Calculations on a freestanding HfO₂ membrane with (112) faces and 8 cation layers, derived from the tetragonal P42/nmc polymorph (Miller indices based on a 3.6 × 3.6 × 5.2 Å unit cell, each surface carrying 1 extra O in peroxide form per 36 Å² cell) with one-shot HSE06 on r2SCAN+rVV10 orbitals and geometries (remark: not checked against measurements; the k-mesh can miss a band edge) yield an ionization potential (IP) at the face with the higher vacuum level of 7.75 eV, an ionisation energy I measured to the lower of the slab's two vacuum levels of 6.69 eV, a higher-vacuum-level-side electron affinity of 3.24 eV, an electron affinity (EA) on the lower-vacuum-level side of 2.17 eV and a theoretical VBM–CBM gap (counting any surface states) of 4.51 eV.
Calculations on AlCl2I adsorbed on Al-terminated γ-TiAl(110) with optB88-vdW//rev-vdW-DF2 (remark: the same calculation in rev-vdW-DF2 missed its lab check; some starts fell apart, so it may be short-lived) yield a ΔE_ads (negative for stable adsorption) of -2.09 eV and a formation energy taking Al(s), HCl(g), HI(g) and H₂(g) as the reference states of -5.26 eV.